[r2SCAN] tetragonal ZnPt3Zr2 in P4/mmm: energy of formation = -0.92 eV per atom
[r²SCAN+U+rVV10] triclinic Mn12NiCl21F5 in P1: energy of formation = -1.80 eV per atom